DFT results

[ωB97M-V//ωB97X-D3(BJ)] gaseous HfH2Cl⁻, anion of: chlorodihydridohafnium (remark: spin-contaminated): ground-state spin multiplicity = 1